[PET-OMat-S (machine-learned potential)] tetragonal La3FeAl2O9 (P4/mmm, #123), +1% uniaxial strain along [001]: cell volume per atom = 11.3 Å³ per atom
[GGA-PBEsol] zinc oxide (ZnO), +3% shear strain between [11-20] and [0001]: calculated lowest direct bandgap = 0.749 eV; vs experiment: unstrained ZnO (P63mc): band gap = 3.2 eV (bulk)